We ran RPBE//r2SCAN+rVV10 on the reaction AsH2* → AsH* + H* (decomposition of an adsorbed fragment; the group's H moves to a surface Si atom that is two bonds from its site, and its As atom bonds to a surface Si atom that is two bonds from its site) at the two atoms of one dimer (Si-AsH2 and Si-H) on otherwise clean Si(001)-2×1 (2.36 nm² cell) (remark: r2SCAN+rVV10 missed its lab check on barriers; a bare dimer is flat rather than buckled in some state; a spin crossing wasn't calculated; its electronic state is in doubt) and found that its reverse barrier height Eb,rev is 1.34 eV.
When the reaction Cl* + H* → HCl(g) (recombinative desorption) at neighbouring atoms of two dimers in one row (Si-Cl and Si-H) on H-covered silicon (001) surface with 2×1 periodicity, apart from the reaction site, containing one subsurface P atom just under the reaction site (lateral cell area of 2.36 nm²) is calculated with HSE06-D3(BJ)//r2SCAN+rVV10 (remark: r2SCAN+rVV10 missed its lab check on barriers), the energy barrier of the reverse surface reaction, from adsorbed products is 0.06 eV.
When a threefold-coordinated Ga atom with one dangling bond and three N neighbours, near the interface between SiO₂ and the polar faces of GaN (0.7 Å into the GaN from interface 1, the Ga face, (0001), of GaN against SiO2, total charge 0, reaction: Ga-H + H2O → Ga-OH + H2) is calculated with r2SCAN+rVV10 (remark: one path at one site in one model; an end point may not be fully relaxed; more than one step, with one saddle converged; the path dips below its end; not checked against measurements), the back-reaction barrier, Eb,rev is 0.46 eV.
When an O dangling bond (backed by one Si) near the interface of SiO2 on Si0.75Ge0.25(001) strained to Si (5.3 Å into the amorphous SiO2 from interface 1, total charge 0, reaction: O-H + H′2 → O-H′ + HH′) is calculated with RPBE (remark: one path at one site in one model; the products have a lower arrangement; the same calculation in HSE06 missed its lab check), the back-reaction barrier, Eb,rev is 2.78 eV.
When a Ga dangling bond (backed by two As and one O) near the interface of Al2O3 on cation-terminated In0.5Ga0.5As(001) (0.5 Å into the In0.5Ga0.5As from interface 2, the lower cation-terminated (001) face of In0.5Ga0.5As against Al2O3, total charge 0, reaction: Ga-H → bare Ga + H in a nearby bond) is calculated with HSE06 (remark: one path at one site in one model; the bonds that change differ from those named; the products have a lower arrangement; not checked against measurements), the back-reaction barrier, Eb,rev is 0.31 eV and the ΔE_rxn is 0.85 eV.
When the reaction BH3(g) → BH2* + H* (dissociative adsorption; BH2 goes to the Ge atom and H to the Si atom) at the two atoms of one dimer (bare Si and bare Ge) on Si(001)-(2×1):H surface, apart from the reacting sites (lateral cell area of 2.36 nm²) is calculated with ωB97M-V//r2SCAN+rVV10 with a CCSD(T) cluster correction (remark: r2SCAN+rVV10 missed its lab check on barriers; other bonds change too), the reverse barrier height Eb,rev is 0.18 eV.
When a threefold-coordinated In atom (two As neighbors, one O neighbor, one dangling bond) near the Al₂O₃/In-terminated InAs(001) interface (0.7 Å into the InAs from interface 2, the lower cation-terminated (001) face of InAs against Al2O3, total charge 0, reaction: In• + H2 → In-H + H) is calculated with r2SCAN+rVV10 (remark: one path at one site in one model; the released atom ends up bonded, not free; not checked against measurements), the back-reaction barrier, Eb,rev is 0.09 eV.
When the reaction C2H5* → H* + C2H4(g) (β-hydride elimination; the group's β H atom goes to a surface As atom that is bonded to its site) at the two atoms of one dimer (As-C2H5 and bare As) on otherwise clean GaAs(001)-c(4×4)β (site: central dimer of a block, cell area: 1.28 nm²) is calculated with rev-vdW-DF2//r2SCAN+rVV10 (remark: not checked against measurements; a higher saddle may lie on the way; a lower path may exist; other bonds change too; the saddle covers only part of the step), the energy barrier of the reverse surface reaction, from adsorbed products is 0.37 eV.
When oxygen vacancy (V_O) in the vicinity of the Al₂O₃/Al₀.₂₅Ga₀.₇₅N(0001) interface (1.1 Å into the amorphous Al2O3 from interface 2, the N face, (000-1), of Al0.25Ga0.75N against Al2O3, total charge +1, reaction: H in the O vacancy → the vacancy + H on a nearby anion) is calculated with r²SCAN (remark: one path at one site in one model; the products have a lower arrangement; not checked against measurements), the back-reaction barrier, Eb,rev is 0.72 eV and the ΔE_rxn is 1.47 eV.
We ran HSE06-D3(BJ)//r2SCAN+rVV10 with a ωB97M-V cluster correction on the etch step (*O)2Si(OH)2 + H2O(g) + NH3(g) → (*O)Si(OH)3 + *OH + NH3(g) (H2O breaking the Si-O back bond, with NH3 as the proton's relay; once the site has reacted with 1 H2O) on (101) surface of α-cristobalite SiO₂ with a single-silanol density of 4.9 nm⁻² (1.63 nm² slab model) (remark: r2SCAN+rVV10 missed its lab check on barriers; a higher saddle may lie on the way; the saddle covers only a later part of the step; the saddle covers only part of the step) and found that its backward activation energy Ea,b (adsorbed products as reference) is 0.50 eV.
When the etch step (*F)2(*O)3AlF → the surface without it + AlF3(g) (AlF3 leaving; once the site has reacted with 3 HF) on bare (0001) surface of α-Al₂O₃ (A = 1.37 nm² per surface cell) is calculated with rev-vdW-DF2//r2SCAN+rVV10 (remark: not checked against measurements; it's only for a move to another site; other bonds change too; the saddle may be that of another motion), the transition-state energy relative to the adsorbed products is 2.37 eV and the overall activation energy with desorption included, taken as the largest climb from any state to a later one is 5.51 eV.
When V_O near the a-HfO₂/a-In₂O₃ interface (2.0 Å into the amorphous HfO2 from interface 1, total charge 0, reaction: the O vacancy + H2 → 2 H on its cations) is calculated with HISS (remark: one path at one site in one model; the H2 is bound to the site; more than one step, with one saddle converged; not checked against measurements), the back-reaction barrier, Eb,rev is 1.47 eV.
We ran HSE06 on an O vacancy near the a-Al₂O₃/c-In₂O₃(001) (bixbyite) interface (5.2 Å into the amorphous Al2O3 from interface 1, total charge +1, reaction: H in the O vacancy → the vacancy + H on a nearby anion) (remark: one path at one site in one model; may include a change elsewhere in the stack; the products have a lower arrangement; not checked against measurements) and found that its back-reaction barrier, Eb,rev is 0.23 eV and its ΔE_rxn is 2.20 eV.
When a near-interface C dangling bond with three Si back-bonds at Al₂O₃/4H-SiC(0001) (1.0 Å into the 4H-SiC from interface 2, the C face, (000-1), of 4H-SiC against Al2O3, total charge 0, reaction: among the atoms of C• + H2, a step that breaks C-H and Al-H and forms C-H, Al-H and Al-H) is calculated with HISS (remark: one path at one site in one model; a more direct path may be much lower; the dangling bond's spin starts on another atom; an end point may not be fully relaxed; more than one step, with one saddle converged; the same calculation in HSE06 missed its lab check), the back-reaction barrier, Eb,rev is 0.72 eV.
We ran r2SCAN+rVV10 on the reaction SnH4(g) + H* → SnH3* + H2(g) (exchange with a surface group; the two bonds swap partners) at a surface Ge atom on H-covered Ge(111) (lateral cell area of 1.25 nm²) (remark: not checked against measurements; other bonds change too; the product isn't quite the equation's) and found that its energy barrier of the reverse surface reaction, from adsorbed products is 1.16 eV.
When the reaction SiCl4 → SiCl3* + Cl* (dissociative adsorption) on Ru(0001) surface, no adsorbates or surface termination groups (lateral cell area of 1.01 nm²) is calculated with RPBE//r2SCAN+rVV10 (remark: r2SCAN+rVV10 missed its lab check on barriers; other bonds change too), the reverse barrier height Eb,rev is 2.37 eV.
When a Si dangling bond (backed by three N) near the interface of Si3N4 on the polar faces of Al0.25Ga0.75N (5.1 Å into the amorphous Si3N4 from interface 2, the N face, (000-1), of Al0.25Ga0.75N against Si3N4, total charge 0, reaction: Si• + HF → Si-F + H) is calculated with HISS (remark: one path at one site in one model; a higher saddle may be missing; more than one step, with one saddle converged; not checked against measurements), the back-reaction barrier, Eb,rev is 0.81 eV.
We ran r²SCAN on V_O near the a-HfO₂/a-InGaZnO₄ interface (2.6 Å into the amorphous InGaZnO4 from interface 2, total charge +2, reaction: H in the O vacancy + H on a nearby anion → the vacancy + H2) (remark: one path at one site in one model; the end was held apart, and is no minimum; the H2 is bound to the site; a doubtful saddle; no saddle lies above both ends; not checked against measurements) and found that its back-reaction barrier, Eb,rev is 0.00 eV.
When a Si dangling bond back-bonded to three O atoms near the Si(001)/SiO₂ interface, model 2 (2.6 Å into the amorphous SiO2 from interface 1, total charge 0, reaction: Si-H → bare Si + H on a nearby anion) is calculated with HISS (remark: one path at one site in one model; the products have a lower arrangement; the same calculation in HSE06 missed its lab check), the back-reaction barrier, Eb,rev is 0.97 eV and the ΔE_rxn is 2.96 eV.
We ran r²SCAN on silicon dangling bond with two N neighbors and one O neighbor, near the interface between Si(001) and Si₄O₅N₂ (1.9 Å into the amorphous Si4O5N2 from interface 1, total charge 0, reaction: Si• + NH3 → Si-NH2 + H) (remark: one path at one site in one model; the bonds that change differ from those named; the released atom ends up bonded, not free; not checked against measurements) and found that its back-reaction barrier, Eb,rev is 1.18 eV.
When a Ga dangling bond (backed by three N) near the interface of SiO2 on the polar faces of Al0.25Ga0.75N (0.6 Å into the Al0.25Ga0.75N from interface 1, the metal face, (0001), of Al0.25Ga0.75N against SiO2, total charge 0, reaction: Ga• + HCl → Ga-Cl + H) is calculated with r2SCAN+rVV10 (remark: one path at one site in one model; the released atom ends up bonded, not free; an end point may not be fully relaxed; may include a change elsewhere in the stack; more than one step, with one saddle converged; not checked against measurements), the back-reaction barrier, Eb,rev is 0.88 eV.
When the etch step Cl2(g) → Cl (on 1 Hf and 1 O) + Cl (on 2 Hf) (Cl2 breaking its Cl-Cl bond) on bare (001) surface of monoclinic HfO₂ (A = 1.06 nm² per surface cell) is calculated with ωB97M-V//r2SCAN+rVV10 (remark: not checked against measurements; a barrierless path may exist; a higher saddle may lie on the way; the saddle covers only a later part of the step; the saddle covers only part of the step; the saddle may be that of another motion; the surface is metastable, as it has a lower form), the transition-state energy relative to the final state, ETS − EFS is 0.44 eV.
We ran RPBE on silicon dangling bond with two Si neighbors and one O neighbor, near the interface of a HfO₂/SiO₂ bilayer on Si(001) (0.5 Å into the Si from interface 4, the lower (001) face of Si against SiO2, total charge 0, reaction: Si-H + H2O → Si-OH + H2) (remark: one path at one site in one model; more than one step, with one saddle converged; the products have a lower arrangement; not checked against measurements) and found that its back-reaction barrier, Eb,rev is 1.33 eV.
We ran HSE06 on an O vacancy near the interface of amorphous Al2O3 on amorphous InGa3Zn2O8 (2.3 Å into the amorphous InGa3Zn2O8 from interface 2, total charge +2, reaction: H in the O vacancy + H on a nearby anion → the vacancy + H2) (remark: one path at one site in one model; the H2 is bound to the site; may include a change elsewhere in the stack; the end is hardly a minimum; more than one step, with one saddle converged; not checked against measurements) and found that its back-reaction barrier, Eb,rev is 0.01 eV.
When the etch step COF2(g) → COF (on 1 Ga and 1 N) + F (on 1 Ga) (COF2 breaking its C-F bond) on pristine GaN(10-10) (0.99 nm² slab model) is calculated with r2SCAN+rVV10 (remark: not checked against measurements; a barrierless path may exist; the path starts from an adduct; the saddle covers only a later part of the step; the saddle covers only part of the step), the back-reaction barrier is 1.96 eV.
When a threefold-coordinated Ga with a dangling bond, bonded to two As and one O, near the interface of Al₂O₃ on the Ga-terminated GaAs(001) surface (0.5 Å into the GaAs from interface 2, the lower cation-terminated (001) face of GaAs against Al2O3, total charge 0, reaction: Ga• + H2O → Ga-OH + H) is calculated with r2SCAN+rVV10 (remark: one path at one site in one model; the released atom ends up bonded, not free; the products have a lower arrangement; not checked against measurements), the back-reaction barrier, Eb,rev is 0.50 eV.
We ran HISS on a Si dangling bond (backed by three N) near the interface of SiO2 on Si3N4 (2.0 Å into the amorphous Si3N4 from interface 1, total charge 0, reaction: Si-H → bare Si + H on a nearby anion) (remark: one path at one site in one model; the products have a lower arrangement; not checked against measurements) and found that its back-reaction barrier, Eb,rev is 1.61 eV and its ΔE_rxn is 2.03 eV.
We ran HSE06 on an N dangling bond (backed by three Ga) near the interface of Si3N4 on the polar faces of GaN (0.9 Å into the GaN from interface 2, the N face, (000-1), of GaN against Si3N4, total charge 0, reaction: N• + H2 → N-H + H) (remark: one path at one site in one model; the released atom ends up bonded, not free; an end point may not be fully relaxed; more than one step, with one saddle converged; the path dips below its end; not checked against measurements) and found that its back-reaction barrier, Eb,rev is 0.96 eV.
When the etch step *TiF2 + *O + HF(g) + H2O(g) → *TiF2-F + *O-H + H2O(g) (HF splitting its H-F bond over TiF2 and O, with H2O as the proton's relay) on fluorinated anatase TiO2(101), with 5.2 terminal F and 5.2 bridging F per nm² (A = 1.16 nm² per surface cell) is calculated with r2SCAN+rVV10 (remark: not checked against measurements; a higher saddle may lie on the way; the product is barely a minimum; the saddle covers only a later part of the step; the saddle covers only part of the step), the transition-state energy relative to the adsorbed products is 0.03 eV.
When a Si dangling bond (backed by two Ge and one O) near the interface of HfO2/SiO2 on Si0.75Ge0.25(001) strained to Si (0.4 Å into the Si0.75Ge0.25 from interface 4, the lower (001) face of Si0.75Ge0.25 against SiO2, total charge 0, reaction: Si-H + H2O → Si-OH + H2) is calculated with RPBE (remark: one path at one site in one model; the products have a lower arrangement; not checked against measurements), the back-reaction barrier, Eb,rev is 1.37 eV and the ΔE_rxn is 0.91 eV.
We ran HISS on an O vacancy near the interface of amorphous Al2O3 on β-Ga2O3(-201) (5.0 Å into the amorphous Al2O3 from interface 1, total charge +1, reaction: H in the O vacancy → the vacancy + H on a nearby anion) (remark: one path at one site in one model; not checked against measurements) and found that its back-reaction barrier, Eb,rev is 0.73 eV.
When a Si dangling bond (backed by three O) near the interface of SiO2 on the polar faces of 4H-SiC (4.6 Å into the amorphous SiO2 from interface 1, the Si face, (0001), of 4H-SiC against SiO2, total charge 0, reaction: Si-H + NH3 → Si-NH2 + H2) is calculated with HISS (remark: one path at one site in one model; an end point may not be fully relaxed; more than one step, with one saddle converged; not checked against measurements), the back-reaction barrier, Eb,rev is 2.56 eV.